{"formula": "cubic BN", "sg": "F-43m", "case": "pair made of Si replacing B and Be replacing B (Si_{B}–Be_{B}), minimum-energy configuration at every charge state", "xc": "r²SCAN", "remark": "not checked against measurements", "relaxation volume (charge 0) [Å³]": 9.1, "slope of the formation energy with tensile biaxial strain in the (001) plane (charge 0, minimum over orientations) [meV/%]": -359, "slope of the formation energy with tensile biaxial strain in the (001) plane (charge 0, maximum over orientations) [meV/%]": -336, "slope of the formation energy with tensile strain under uniaxial stress along [110] (charge 0, minimum over orientations) [meV/%]": -188, "slope of the formation energy with tensile strain under uniaxial stress along [110] (charge 0, maximum over orientations) [meV/%]": -161}
{"formula": "C", "sg": "Fd-3m", "case": "Sn on C's site next to interstitial C, in its lowest form at each charge", "xc": "DD-r2SCAN", "remark": "depends on the cell's size; the spin is unsure", "relaxation volume (charge 0) [Å³]": 26.9, "slope of the formation energy with tensile biaxial strain in the (001) plane (charge 0, minimum over orientations) [meV/%]": -1606, "slope of the formation energy with tensile biaxial strain in the (001) plane (charge 0, maximum over orientations) [meV/%]": -1010, "slope of the formation energy with tensile strain under uniaxial stress along [110] (charge 0, minimum over orientations) [meV/%]": -869, "slope of the formation energy with tensile strain under uniaxial stress along [110] (charge 0, maximum over orientations) [meV/%]": -469}
{"formula": "wurtzite GaN", "sg": "P63mc", "case": "B on Ga's site next to Mg on Ga's site, in its lowest form at each charge", "xc": "HSE06", "remark": "not checked against measurements", "relaxation volume (charge -1, Fermi level at the valence band top) [Å³]": -10.4, "relaxation volume (charge -1, Fermi level at the conduction band bottom) [Å³]": -16.5, "slope of the formation energy with tensile biaxial strain in the (001) plane (charge -1, Fermi level at the valence band top) [meV/%]": 205, "slope of the formation energy with tensile strain under uniaxial stress along [100] (charge -1, Fermi level at the valence band top, minimum over orientations) [meV/%]": 54, "slope of the formation energy with tensile strain under uniaxial stress along [100] (charge -1, Fermi level at the valence band top, maximum over orientations) [meV/%]": 81}
{"formula": "Si", "case": "pair made of Te on a lattice site and Pt on a lattice site (Te_{Si}–Pt_{Si}), minimum-energy configuration at every charge state", "xc": "r²SCAN", "remark": "the spin is unsure", "relaxation volume (charge 0) [Å³]": 11.5, "slope of the formation energy with tensile biaxial strain in the (001) plane (charge 0, minimum over orientations) [meV/%]": -177, "slope of the formation energy with tensile biaxial strain in the (001) plane (charge 0, maximum over orientations) [meV/%]": -44, "slope of the formation energy with tensile strain under uniaxial stress along [110] (charge 0, minimum over orientations) [meV/%]": -109, "slope of the formation energy with tensile strain under uniaxial stress along [110] (charge 0, maximum over orientations) [meV/%]": 33}
{"formula": "orthorhombic HfO2", "sg": "Pca21", "case": "pair made of Zr replacing Hf and F replacing O (Zr_{Hf}–F_{O}), minimum-energy configuration at every charge state", "xc": "DD-r2SCAN", "remark": "not checked against measurements", "relaxation volume (charge +1, Fermi level at the valence band top) [Å³]": 0.9, "relaxation volume (charge +1, Fermi level at the conduction band bottom) [Å³]": 2.7, "slope of the formation energy with tensile biaxial strain in the (001) plane (charge +1, Fermi level at the valence band top) [meV/%]": -17, "slope of the formation energy with tensile strain under uniaxial stress along [100] (charge +1, Fermi level at the valence band top) [meV/%]": -25}
{"formula": "MgO", "case": "pair made of Li replacing Mg and Ga replacing Mg (Li_{Mg}–Ga_{Mg}), minimum-energy configuration at every charge state", "xc": "HSEsol", "remark": "not checked against measurements", "relaxation volume (charge +1, Fermi level at the valence band top) [Å³]": -0.9, "relaxation volume (charge +1, Fermi level at the conduction band bottom) [Å³]": 9.2}
{"formula": "α-quartz GeO2", "sg": "P3121", "case": "Al on Ge's site next to Al on Ge's site, in its lowest form at each charge", "xc": "r²SCAN", "remark": "the pair may not be bound; not checked against measurements", "relaxation volume (charge -2, Fermi level at the valence band top) [Å³]": 3.7, "relaxation volume (charge -2, Fermi level at the conduction band bottom) [Å³]": -9.7, "slope of the formation energy with tensile biaxial strain in the (001) plane (charge -2, Fermi level at the valence band top) [meV/%]": -40, "slope of the formation energy with tensile strain under uniaxial stress along [100] (charge -2, Fermi level at the valence band top, minimum over orientations) [meV/%]": -18, "slope of the formation energy with tensile strain under uniaxial stress along [100] (charge -2, Fermi level at the valence band top, maximum over orientations) [meV/%]": -10}
{"formula": "fluorite CaF2", "case": "pair made of interstitial F and O replacing F (F_{i}–O_{F}), minimum-energy configuration at every charge state", "xc": "r²SCAN", "remark": "the spin is unsure; not checked against measurements", "relaxation volume (charge 0) [Å³]": 8.7, "slope of the formation energy with tensile biaxial strain in the (001) plane (charge 0) [meV/%]": -70, "slope of the formation energy with tensile strain under uniaxial stress along [110] (charge 0, minimum over orientations) [meV/%]": -32, "slope of the formation energy with tensile strain under uniaxial stress along [110] (charge 0, maximum over orientations) [meV/%]": -5}
{"formula": "baddeleyite (ZrO2)", "case": "pair made of Ta replacing Zr and Ca replacing Zr (Ta_{Zr}–Ca_{Zr}), minimum-energy configuration at every charge state", "xc": "HSE06", "remark": "not checked against measurements", "relaxation volume (charge -1, Fermi level at the valence band top) [Å³]": 3.6, "relaxation volume (charge -1, Fermi level at the conduction band bottom) [Å³]": 4.1, "slope of the formation energy with tensile biaxial strain in the (001) plane (charge -1, Fermi level at the valence band top) [meV/%]": -96, "slope of the formation energy with tensile strain under uniaxial stress along [100] (charge -1, Fermi level at the valence band top) [meV/%]": -55}
{"formula": "rhombohedral LaAlO3", "sg": "R-3c", "case": "Mn interstitial (Mn_{i}), minimum-energy geometry along the jump path", "xc": "PBEsol", "remark": "rough, as the host's stress is far from linear; a rival form or path lies close; not checked against measurements", "relaxation volume (charge +2, Fermi level at the valence band top) [Å³]": 17.9, "relaxation volume (charge +2, Fermi level at the conduction band bottom) [Å³]": 15.5}
{"formula": "α-Al2O3", "sg": "R-3c", "case": "pair made of Ca replacing Al and C replacing O (Ca_{Al}–C_{O}), minimum-energy configuration at every charge state", "xc": "DD-r2SCAN", "remark": "not checked against measurements", "relaxation volume (charge -1, Fermi level at the valence band top) [Å³]": 17.7, "relaxation volume (charge -1, Fermi level at the conduction band bottom) [Å³]": 9.6}
{"formula": "diamond-cubic Ge", "sg": "Fd-3m", "case": "Ni on Ge's site, in its lowest form at each charge", "xc": "DD-r2SCAN", "remark": "the spin is unsure", "relaxation volume (charge 0) [Å³]": -7.3, "slope of the formation energy with tensile biaxial strain in the (001) plane (charge 0, minimum over orientations) [meV/%]": 28, "slope of the formation energy with tensile biaxial strain in the (001) plane (charge 0, maximum over orientations) [meV/%]": 75, "slope of the formation energy with tensile strain under uniaxial stress along [110] (charge 0, minimum over orientations) [meV/%]": 14, "slope of the formation energy with tensile strain under uniaxial stress along [110] (charge 0, maximum over orientations) [meV/%]": 37}
{"formula": "AlN", "case": "pair made of S replacing N and Ge replacing Al (S_{N}–Ge_{Al}), minimum-energy configuration at every charge state", "xc": "r²SCAN", "remark": "not checked against measurements", "relaxation volume (charge 0) [Å³]": 17.9, "slope of the formation energy with tensile biaxial strain in the (001) plane (charge 0) [meV/%]": -279, "slope of the formation energy with tensile strain under uniaxial stress along [100] (charge 0, minimum over orientations) [meV/%]": -111, "slope of the formation energy with tensile strain under uniaxial stress along [100] (charge 0, maximum over orientations) [meV/%]": -94}
{"formula": "trigonal Ta2N", "sg": "P-31m", "case": "C_{i} diffusion, C kicks out a host N in its rest configuration, highest-energy saddle point for 3D diffusion, 4×Ta around C, displaced host N", "xc": "r²SCAN", "remark": "rough, from a coarse k-mesh", "relaxation volume [Å³]": 7.7}
{"formula": "hexagonal Ti5Si3", "sg": "P63/mcm", "case": "pair made of a Ti monovacancy and the O interstitial (V_{Ti}–O_{i}), vacant Ti 6g position", "xc": "r²SCAN", "relaxation volume (192-site supercell) [Å³]": -2.5, "distance from the defect atom to the nearest Ti atom [Å]": 2.06, "distance from the O defect atom to the center of the vacant site [Å]": 2.45}
{"formula": "GaAs", "case": "Nb replacing Ga (Nb_{Ga}), minimum-energy configuration at every charge state", "xc": "DD-r2SCAN", "relaxation volume (charge 0) [Å³]": 8.7, "slope of the formation energy with tensile biaxial strain in the (001) plane (charge 0) [meV/%]": -47, "slope of the formation energy with tensile strain under uniaxial stress along [110] (charge 0) [meV/%]": -23}
{"formula": "cubic TiN", "sg": "Fm-3m", "case": "C_{i} diffusion, equilibrium configuration C replacing N (host N ejected), highest transition state for diffusion in 3D, 2-fold N coordination", "xc": "r²SCAN", "remark": "rough, from a coarse k-mesh", "relaxation volume [Å³]": 10.3}
{"formula": "GaP", "case": "pair made of a Ga monovacancy and S replacing P (V_{Ga}–S_{P}), minimum-energy configuration at every charge state", "xc": "DD-r2SCAN", "remark": "not checked against measurements", "relaxation volume (charge -2, Fermi level at the valence band top) [Å³]": -10.9, "relaxation volume (charge -2, Fermi level at the conduction band bottom) [Å³]": -5.2, "slope of the formation energy with tensile biaxial strain in the (001) plane (charge -2, Fermi level at the valence band top) [meV/%]": 71, "slope of the formation energy with tensile strain under uniaxial stress along [110] (charge -2, Fermi level at the valence band top, minimum over orientations) [meV/%]": 32, "slope of the formation energy with tensile strain under uniaxial stress along [110] (charge -2, Fermi level at the valence band top, maximum over orientations) [meV/%]": 37}
{"formula": "sphalerite (ZnS)", "case": "Ni interstitial (Ni_{i}), minimum-energy geometry along the jump path", "xc": "r²SCAN", "remark": "not checked against measurements", "relaxation volume (charge 0) [Å³]": 7.0}
{"formula": "hexagonal NbB2", "sg": "P6/mmm", "case": "O at a vacancy trap on the Nb sublattice, oxygen with 2 B in its first coordination shell", "xc": "r²SCAN", "remark": "the real crystal is probably full of vacancies, unlike this ideal one; rough, from a coarse k-mesh", "relaxation volume [Å³]": 2.5}
{"formula": "c-In2O3", "case": "pair made of Si replacing In and Mg replacing In (Si_{In}–Mg_{In}), minimum-energy configuration at every charge state", "xc": "DD-r2SCAN", "remark": "not checked against measurements", "relaxation volume (charge 0) [Å³]": -11.8, "slope of the formation energy with tensile biaxial strain in the (001) plane (charge 0, minimum over orientations) [meV/%]": 64, "slope of the formation energy with tensile biaxial strain in the (001) plane (charge 0, maximum over orientations) [meV/%]": 186, "slope of the formation energy with tensile strain under uniaxial stress along [110] (charge 0, minimum over orientations) [meV/%]": -7, "slope of the formation energy with tensile strain under uniaxial stress along [110] (charge 0, maximum over orientations) [meV/%]": 69}
{"formula": "HfZrO4", "sg": "Pc", "case": "Mg on Hf's site next to Si on Hf's site, an ordered alloy, in its lowest form at each charge", "xc": "r²SCAN", "remark": "not checked against measurements", "relaxation volume (charge -2, Fermi level at the valence band top) [Å³]": 7.5, "relaxation volume (charge -2, Fermi level at the conduction band bottom) [Å³]": 3.3, "slope of the formation energy with tensile biaxial strain in the (001) plane (charge -2, Fermi level at the valence band top) [meV/%]": -150, "slope of the formation energy with tensile strain under uniaxial stress along [100] (charge -2, Fermi level at the valence band top) [meV/%]": -29}
{"formula": "ZnO", "case": "Br interstitial (Br_{i}), minimum-energy geometry along the jump path", "xc": "r²SCAN", "remark": "a rival form or path lies close; not checked against measurements", "relaxation volume (charge -1, Fermi level at the valence band top) [Å³]": 23.5, "relaxation volume (charge -1, Fermi level at the conduction band bottom) [Å³]": 21.8}
{"formula": "tetragonal HfSiO4", "sg": "I41/amd", "case": "pair made of P replacing Si and La replacing Hf (P_{Si}–La_{Hf}), minimum-energy configuration at every charge state", "xc": "HSEsol", "remark": "not checked against measurements", "relaxation volume (charge -2, Fermi level at the valence band top) [Å³]": 21.9, "relaxation volume (charge -2, Fermi level at the conduction band bottom) [Å³]": 14.7, "slope of the formation energy with tensile biaxial strain in the (001) plane (charge -2, Fermi level at the valence band top) [meV/%]": -372, "slope of the formation energy with tensile strain under uniaxial stress along [100] (charge -2, Fermi level at the valence band top, minimum over orientations) [meV/%]": -178, "slope of the formation energy with tensile strain under uniaxial stress along [100] (charge -2, Fermi level at the valence band top, maximum over orientations) [meV/%]": -174}
{"formula": "4H-SiC", "sg": "P63mc", "case": "Be on Si's site next to S on C's site, in its lowest form at each charge", "xc": "HSEsol", "remark": "not checked against measurements", "relaxation volume (charge +1, Fermi level at the valence band top) [Å³]": 6.8, "relaxation volume (charge +1, Fermi level at the conduction band bottom) [Å³]": 7.2, "slope of the formation energy with tensile biaxial strain in the (001) plane (charge +1, Fermi level at the valence band top) [meV/%]": -191, "slope of the formation energy with tensile strain under uniaxial stress along [100] (charge +1, Fermi level at the valence band top, minimum over orientations) [meV/%]": -108, "slope of the formation energy with tensile strain under uniaxial stress along [100] (charge +1, Fermi level at the valence band top, maximum over orientations) [meV/%]": -59}
{"formula": "cubic ZrN", "sg": "Fm-3m", "case": "V_Zr at the coherent (111) twin boundary (twin plane on a cation layer)", "xc": "r²SCAN", "relaxation volume (far from the fault) [Å³]": -3.1}
{"formula": "AlAs", "case": "pair made of Si replacing Al and C replacing As (Si_{Al}–C_{As}), minimum-energy configuration at every charge state", "xc": "HSE06", "remark": "not checked against measurements", "relaxation volume (charge 0) [Å³]": -35.7, "slope of the formation energy with tensile biaxial strain in the (001) plane (charge 0) [meV/%]": 177, "slope of the formation energy with tensile strain under uniaxial stress along [110] (charge 0, minimum over orientations) [meV/%]": 82, "slope of the formation energy with tensile strain under uniaxial stress along [110] (charge 0, maximum over orientations) [meV/%]": 91}
{"formula": "ZnTe", "case": "Cl replacing Te (Cl_{Te}), minimum-energy configuration at every charge state", "xc": "HSE06", "remark": "not checked against measurements", "relaxation volume (charge +1, Fermi level at the valence band top) [Å³]": 3.5, "relaxation volume (charge +1, Fermi level at the conduction band bottom) [Å³]": 21.0, "slope of the formation energy with tensile biaxial strain in the (001) plane (charge +1, Fermi level at the valence band top) [meV/%]": -10, "slope of the formation energy with tensile strain under uniaxial stress along [110] (charge +1, Fermi level at the valence band top, minimum over orientations) [meV/%]": -15, "slope of the formation energy with tensile strain under uniaxial stress along [110] (charge +1, Fermi level at the valence band top, maximum over orientations) [meV/%]": 6}
{"formula": "ZnSe", "case": "Au replacing Zn (Au_{Zn}), minimum-energy configuration at every charge state", "xc": "DD-r2SCAN", "remark": "not checked against measurements", "relaxation volume (charge 0) [Å³]": 5.4, "slope of the formation energy with tensile biaxial strain in the (001) plane (charge 0, minimum over orientations) [meV/%]": -79, "slope of the formation energy with tensile biaxial strain in the (001) plane (charge 0, maximum over orientations) [meV/%]": 11, "slope of the formation energy with tensile strain under uniaxial stress along [110] (charge 0, minimum over orientations) [meV/%]": -40, "slope of the formation energy with tensile strain under uniaxial stress along [110] (charge 0, maximum over orientations) [meV/%]": 6}
{"formula": "orthorhombic Si2N2O", "sg": "Cmc21", "case": "pair made of an O monovacancy and antisite N on the O sublattice (V_{O}–N_{O}), minimum-energy configuration at every charge state", "xc": "r²SCAN", "remark": "not checked against measurements", "relaxation volume (charge -1, Fermi level at the valence band top) [Å³]": -4.4, "relaxation volume (charge -1, Fermi level at the conduction band bottom) [Å³]": -15.0, "slope of the formation energy with tensile biaxial strain in the (001) plane (charge -1, Fermi level at the valence band top) [meV/%]": 110, "slope of the formation energy with tensile strain under uniaxial stress along [100] (charge -1, Fermi level at the valence band top) [meV/%]": 68}
{"formula": "low quartz (SiO2)", "case": "pair made of Ga replacing Si and C replacing Si (Ga_{Si}–C_{Si}), minimum-energy configuration at every charge state", "xc": "HSE06", "remark": "not checked against measurements", "relaxation volume (charge 0) [Å³]": -0.6}
{"formula": "hexagonal La2O3", "sg": "P-3m1", "case": "pair made of Sr replacing La and Si replacing La (Sr_{La}–Si_{La}), minimum-energy configuration at every charge state", "xc": "r²SCAN", "remark": "not checked against measurements", "relaxation volume (charge 0) [Å³]": -3.2, "slope of the formation energy with tensile biaxial strain in the (001) plane (charge 0) [meV/%]": 251, "slope of the formation energy with tensile strain under uniaxial stress along [100] (charge 0, minimum over orientations) [meV/%]": 42, "slope of the formation energy with tensile strain under uniaxial stress along [100] (charge 0, maximum over orientations) [meV/%]": 51}